crystal	symmetry	case	functional	remark	result	experiment
La₂AlNiO₆	P4/mmm, No. 123	+0.5% (001) biaxial strain	DFT (PBEsol)	-	net spin moment 0.02 μB per atom	-
FeTe₂	P3̄m1, No. 164	-	rev-vdW-DF2	not the ground state	calculated density 7.545 g/cm^3; average nearest-neighbor distance 2.572 Å; unit cell dimension a 3.714 Å; cell parameter along the c axis 5.730 Å; mean distance between the iron site and the 6 closest atoms 2.572 Å	FeTe2 (Pnnm): density 8.094 g/cm³ (300 K)